DFT results

Formula & System & Functional & Remark & Arrhenius activation energy E$_a$,des for desorption of the intact molecule, T = 250 °C [eV] & log10 of the first-order rate constant for molecular desorption in s⁻¹ at 150 °C & log10 of the first-order rate constant for molecular desorption in s⁻¹ at 250 °C & log10 of the first-order rate constant for molecular desorption in s⁻¹ at 350 °C \\
\hline
a-SiO$_2$ with an OH site density of 4.1 sites/nm² & bis(ethylcyclopentadienyl)ruthenium adsorbed on a full inhibitor layer of 1,3-diisopropylimidazol-2-ylidene (bound by IiPr + H* → C9H17N2*; 0.7 per nm²), 1.45 nm² cell & transition-state theory on HSE06-D3(BJ)//r2SCAN+rVV10 & not checked against measurements; one patch of a glass that a learned potential made; the slab has a lower form; with estimated vibrations & 0.84 & 8.2 & 10.1 & 11.4 \\